DFT results

Formula  Space group  Theory  Result
YAl  Pm-3m  DFT (r2SCAN)  atomic volume 23.4 Å³ per atom
RhAsTe  P213, #198  hybrid DFT (HSE06)  calculated energy gap 1.02 eV